First-principles data

| Crystal | Space group | Theory | Compression modulus [GPa] |
|---|---|---|---|
| PbHgAg2S2Te2 | C2, #5 | PET-MAD-S 1.6 (machine-learned potential) | 42 |